Computed values

compound	symmetry	system	theory	result
Cu3Ag	P4/nmm	-	r²SCAN	magnetic moment 0.0 Bohr magnetons per atom
Sr₂CaPd	No. 62	-	r²SCAN	current spin polarisation (positive for majority spin) 0.00 %; min. plasma freq. over all directions 1.81 eV; plasma frequency maximized over polarization directions 2.57 eV; product of bulk resistivity and electron mean free path 34.9 10⁻¹⁶ Ω m²; product of bulk resistivity and mean free path along the most favourable axis 28.8 10⁻¹⁶ Ω m²; ρλ along the worst axis 50.2 10⁻¹⁶ Ω m²
RbHfTe₂	No. 166	ISPIN = 1	r²SCAN	heat of formation -1.0 eV per atom
Gd₃AlO	No. 221	-	Boltzmann equation in r2SCAN	mode-averaged phonon linewidth normalized by frequency at room temperature with the r2SCAN meta-GGA 0.8 %
Tb₂PdO₄	No. 64	-	r²SCAN	density ρ 8.71 g/cm³; energy relative to competing phases 11 meV per atom
Cd₂In₂O₅	No. 160	-	r²SCAN	K_0 137 GPa
Ta₂S	No. 57	-	r²SCAN	density ρ 12.41 g/cm³; energy relative to competing phases 27 meV per atom; energy of cohesion 7.00 eV per atom; DOS at E_F 0.33 per eV per atom
HP-LaPdSn	-	-	r2SCAN, from the optical spectrum	plasma frequency of the conduction electrons 2.09 eV
half-Heusler NbCoGe	-	-	r²SCAN	cell volume per atom 15 Å³ per atom
Hg₂SnSiAs₄	No. 82	-	r²SCAN	visible light transmission (VLT) at 10 nm film thickness 33 %; plasmonic quality factor −ε_1/ε_2 at 800 nm 0.00; 800 nm reflectivity 49 %; difference in reflectivity between polarization directions at a wavelength of 800 nm 1 points
La4CoBi2	I4/mmm	-	isotropic Eliashberg theory in r2SCAN	T_c (isotropic Migdal–Eliashberg) 2.0 K
Hf3SnC	Cmcm	(130) surface	PBEsol	surface energy σ 1.9 J/m²
CsNdHgTe₃ (011) surface	No. 63	-	r2SCAN+rVV10	surface energy σ 0.4 J/m²
Sc₃TaRu₄ (001) surface	No. 139	-	r²SCAN	surface energy σ 2.6 J/m²
Sc₂TiN₃	No. 71	spin-orbit: if heavy	r²SCAN	Allen-Dynes logarithmic average frequency ω_ln (r2SCAN, any SOC correction included) 40.2 meV; clean-limit London penetration depth (r2SCAN, with any spin-orbit correction) 47 nm; ξ_clean (r²SCAN, incl. spin-orbit coupling correction, if any) 933 nm; r2SCAN λ⟨ω²⟩ with spin-orbit correction where applied 889 meV²
MgHfN₂	No. 141	-	r²SCAN	cell volume per atom 11 Å³ per atom